Y<sub>2</sub>Pd<sub>3</sub>Ge<sub>2</sub> (space group No. 12) by r2SCAN → plasma frequency 3.49 eV, rms Fermi velocity 4.37 ×10⁵ m/s, resistivity times mean free path 18.4 ×10⁻¹⁶ Ω m², lowest plasma frequency 2.26 eV, highest plasma frequency 4.69 eV, resistivity times mean free path along best axis 10.5 ×10⁻¹⁶ Ω m²
Sc<sub>6</sub>PdCu<sub>2</sub> (space group No. 71) by r2SCAN → plasma frequency 2.00 eV, rms Fermi velocity 1.89 ×10⁵ m/s, resistivity times mean free path 25.5 ×10⁻¹⁶ Ω m², lowest plasma frequency 1.92 eV, highest plasma frequency 2.10 eV, resistivity times mean free path along best axis 22.7 ×10⁻¹⁶ Ω m²
Ce<sub>9</sub>Ni<sub>26</sub>P<sub>12</sub> (space group No. 187) by r2SCAN → plasma frequency 1.07 eV, rms Fermi velocity 0.90 ×10⁵ m/s, resistivity times mean free path 42.5 ×10⁻¹⁶ Ω m², lowest plasma frequency 0.57 eV, highest plasma frequency 1.67 eV, resistivity times mean free path along best axis 18.2 ×10⁻¹⁶ Ω m²
La3Fe13B2 (space group P6/mmm) by r2SCAN → plasma frequency 2.81 eV, rms Fermi velocity 2.77 ×10⁵ m/s, resistivity times mean free path 21.7 ×10⁻¹⁶ Ω m², lowest plasma frequency 2.52 eV, highest plasma frequency 3.32 eV, resistivity times mean free path along best axis 20.7 ×10⁻¹⁶ Ω m²
La3CTe (space group Pnma) by r2SCAN+rVV10 → plasma frequency 1.28 eV, rms Fermi velocity 2.07 ×10⁵ m/s, resistivity times mean free path 68.6 ×10⁻¹⁶ Ω m², lowest plasma frequency 0.92 eV, highest plasma frequency 1.44 eV, resistivity times mean free path along best axis 54.4 ×10⁻¹⁶ Ω m²
Zr2Ti5Co2Rh (space group P4/mbm) by r2SCAN → plasma frequency 2.42 eV, rms Fermi velocity 1.96 ×10⁵ m/s, resistivity times mean free path 18.7 ×10⁻¹⁶ Ω m², lowest plasma frequency 1.87 eV, highest plasma frequency 3.25 eV, resistivity times mean free path along best axis 11.3 ×10⁻¹⁶ Ω m²
μ-Nb<sub>7</sub>Ni<sub>6</sub> by r2SCAN → plasma frequency 2.81 eV, rms Fermi velocity 2.07 ×10⁵ m/s, resistivity times mean free path 14.5 ×10⁻¹⁶ Ω m², lowest plasma frequency 2.62 eV, highest plasma frequency 3.16 eV, resistivity times mean free path along best axis 12.2 ×10⁻¹⁶ Ω m²
LaYCo<sub>4</sub>B<sub>4</sub> (space group No. 123) by r2SCAN → plasma frequency 3.32 eV, rms Fermi velocity 3.56 ×10⁵ m/s, resistivity times mean free path 17.3 ×10⁻¹⁶ Ω m², lowest plasma frequency 3.11 eV, highest plasma frequency 3.70 eV, resistivity times mean free path along best axis 14.0 ×10⁻¹⁶ Ω m²